Simulation summary

## adsorbate-free α-Al2O3(0001), ordered monolayer of the alcohol C12H26O (R-OH → RO* + H*, R = dodecyl, H* on a surface anion), 5.11 molecules per nm², 1 per cell
r2SCAN+rVV10 on rev-vdW-DF2 geometries results
remark: this kind of calculation missed its lab check; such changes were mostly too negative
vacuum level shift ΔE_vac on coating, excluding band bending: 1.43 eV

## OH-terminated α-quartz SiO2(0001) with 9.7 geminal OH groups per nm², ordered monolayer of the silanetriol C12H25F3O3Si (O-H* + R-Si(OH)3 → O-Si(OH)2R* + H2O, R = 12,12,12-trifluorododecyl), 3.25 molecules per nm², 2 per cell
rev-vdW-DF2 results
remark: this kind of calculation missed its lab check; such changes were mostly too negative; the silanes aren't cross-linked
vacuum level shift ΔE_vac on coating, excluding band bending: 1.32 eV

## bare Mo(110), ordered monolayer of the thiol C6H6S (R-SH → RS* + ½ H2, R = phenyl), 4.77 molecules per nm², 2 per cell
optB88-vdW on rev-vdW-DF2 geometries results
remark: this kind of calculation missed its lab check; such changes were mostly too negative; noisy by about 0.05 eV
ΔΦ: -1.70 eV

## bare Cu(100) surface, ordered monolayer of the carboxylic acid C13H26O2 (R-COOH → RCOO* + ½ H2, R = dodecyl), 4.51 molecules per nm², 2 per cell
r2SCAN+rVV10 on rev-vdW-DF2 geometries results
remark: this kind of calculation missed its lab check; such changes were mostly too negative
ΔΦ: -0.82 eV

## 4H-SiC(0001), with one OH on each top Si atom, ordered monolayer of the silanetriol C8H20O3Si (O-H* + R-Si(OH)3 → O-Si(OH)2R* + H2O, R = octyl), 4.88 molecules per nm², 2 per cell
r2SCAN+rVV10 on rev-vdW-DF2 geometries results
remark: this kind of calculation missed its lab check; on the hexagonally stacked one of this polytype's two terraces; such changes were mostly too negative; the silanes aren't cross-linked
vacuum level shift ΔE_vac on coating, excluding band bending: 0.35 eV

## bare W(110), ordered monolayer of the amine C6H7N (R-NH2 → RNH2*, R = phenyl), 4.04 molecules per nm², 2 per cell
rev-vdW-DF2 results
remark: this kind of calculation missed its lab check; such changes were mostly too negative
ΔΦ: -2.13 eV

## bare Pt(111) surface, ordered monolayer of the thiol C6H6S (R-SH → RS* + ½ H2, R = phenyl), 4.28 molecules per nm², 2 per cell
r2SCAN+rVV10 on rev-vdW-DF2 geometries results
remark: this kind of calculation missed its lab check; such changes were mostly too negative
ΔΦ: -2.23 eV

## bare rutile SnO2(110), ordered monolayer of the thiol C12H26S (R-SH → RS* + H*, R = dodecyl, H* on a surface anion), 2.33 molecules per nm², 1 per cell
optB88-vdW on rev-vdW-DF2 geometries results
remark: this kind of calculation missed its lab check; sensitive to the slab's thickness; such changes were mostly too negative
vacuum level shift ΔE_vac on coating, excluding band bending: -1.16 eV

## bare TiN(100), ordered monolayer of the alkyne C10H18 (R-C≡CH → RCC* + ½ H2, R = octyl), 3.74 molecules per nm², 1 per cell
BEEF-vdW on rev-vdW-DF2 geometries results
remark: this kind of calculation missed its lab check; such changes were mostly too negative
ΔΦ: 0.84 eV

## bare Ta(110) surface, ordered monolayer of the carboxylic acid C19H38O2 (R-COOH → RCOO* + ½ H2, R = octadecyl), 4.35 molecules per nm², 1 per cell
r2SCAN+rVV10 on rev-vdW-DF2 geometries results
remark: this kind of calculation missed its lab check; such changes were mostly too negative; a carboxylate has bent over, and binds through its carbon too
ΔΦ: -1.78 eV

## bare monoclinic HfO2(001), ordered monolayer of the phosphonic acid C4H11O3P (R-PO(OH)2 → RPO3H* + H*, R = butyl, H* on a surface anion), 3.79 molecules per nm², 1 per cell
r2SCAN+rVV10 on rev-vdW-DF2 geometries results
remark: this kind of calculation missed its lab check; such changes were mostly too negative; includes a rearrangement of the surface
vacuum level shift ΔE_vac on coating, excluding band bending: -1.59 eV

## pristine (101) face of TiO2 in the anatase structure, ordered monolayer of the sulfonic acid C4H10O3S (R-SO3H → RSO3* + H*, R = butyl, H* on a surface anion), 3.45 molecules per nm², 2 per cell
BEEF-vdW on rev-vdW-DF2 geometries results
remark: this kind of calculation missed its lab check; such changes were mostly too negative
vacuum level shift ΔE_vac on coating, excluding band bending: -0.90 eV

## bare Ru(0001) surface, ordered monolayer of the alcohol C8H18O (R-OH → RO* + ½ H2, R = octyl), 4.54 molecules per nm², 2 per cell
rev-vdW-DF2 results
remark: this kind of calculation missed its lab check; such changes were mostly too negative
ΔΦ: -1.71 eV

## bare Co(0001) surface, ordered monolayer of the carboxylic acid C5H10O2 (R-COOH → RCOO* + ½ H2, R = butyl), 5.44 molecules per nm², 2 per cell
rev-vdW-DF2 results
remark: this kind of calculation missed its lab check; such changes were mostly too negative
ΔΦ: -1.60 eV

## β-Si3N4(0001) with 6.0 OH and 6.0 NH per nm², ordered monolayer of the aminosilane C16H37NSi (O-H* + R-SiMe2(NMe2) → O-SiMe2R* + HNMe2, R = dodecyl), 2 molecules per nm², 1 per cell
optB88-vdW on rev-vdW-DF2 geometries results
remark: this kind of calculation missed its lab check; such changes were mostly too negative
vacuum level shift ΔE_vac on coating, excluding band bending: -1.13 eV

## bare Ag(111), ordered monolayer of the thiol C12H10S (R-SH → RS* + ½ H2, R = biphenyl-4-yl), 3.47 molecules per nm², 1 per cell
rev-vdW-DF2 results
remark: this kind of calculation missed its lab check; without the metal adatoms that real thiolates bind; such changes were mostly too negative
ΔΦ: -0.46 eV

## bare Au(111) surface, ordered monolayer of the phosphonic acid C8H19O3P (R-PO(OH)2 → RPO3H* + ½ H2, R = octyl), 3.92 molecules per nm², 2 per cell
r2SCAN+rVV10 on rev-vdW-DF2 geometries results
remark: this kind of calculation missed its lab check; such changes were mostly too negative; without the herringbone reconstruction
ΔΦ: -0.53 eV

## adsorbate-free monoclinic WO3(001) surface, ordered monolayer of the sulfonic acid C8H18O3S (R-SO3H → RSO3* + H*, R = octyl, H* on a surface anion), 1.84 molecules per nm², 1 per cell
r2SCAN+rVV10 on rev-vdW-DF2 geometries results
remark: this kind of calculation missed its lab check; such changes were mostly too negative; protons moved, so the layer isn't quite the equation's product
vacuum level shift ΔE_vac on coating, excluding band bending: -0.75 eV

## clean Cu2O(111) surface, ordered monolayer of the phosphonic acid C11H23O3P (R-PO(OH)2 → RPO3H* + H*, R = undec-10-enyl, H* on a surface anion), 4.84 molecules per nm², 3 per cell
optB88-vdW on rev-vdW-DF2 geometries results
remark: this kind of calculation missed its lab check; such changes were mostly too negative; a non-stoichiometric surface may be more stable; not every molecule is bonded to the surface; protons moved, so the layer isn't quite the equation's product; includes a rearrangement of the surface
vacuum level shift ΔE_vac on coating, excluding band bending: -0.80 eV

## adsorbate-free monoclinic ZrO2(-111) surface, ordered monolayer of the carboxylic acid C3H6O2 (R-COOH → RCOO* + H*, R = ethyl, H* on a surface anion), 4.51 molecules per nm², 2 per cell
r2SCAN+rVV10 on rev-vdW-DF2 geometries results
remark: this kind of calculation missed its lab check; such changes were mostly too negative
vacuum level shift ΔE_vac on coating, excluding band bending: -0.87 eV

## Si(111) with a full monolayer of atomic H in atop positions, ordered monolayer of the alkene C13H26 (Si-H* + R-CH=CH2 → Si-CH2CH2R*, R = undecyl), 3.13 molecules per nm², 2 per cell
rev-vdW-DF2 results
remark: this kind of calculation missed its lab check; such changes were mostly too negative
vacuum level shift ΔE_vac on coating, excluding band bending: -0.61 eV